Computed values

crystal; symmetry; method; result
Pd3PtTe4; C2/m; GGA-PBEsol; "mean bond length at the Pd site for 8-fold coordination 2.793 Å; mean bond length at the Pt site for 8-fold coordination 2.786 Å"
Bi8Pd3Rh; C2/m; r²SCAN; "mean bond length at the Pd site for 8-fold coordination 2.957 Å; mean bond length at the Rh site for 8-fold coordination 2.918 Å"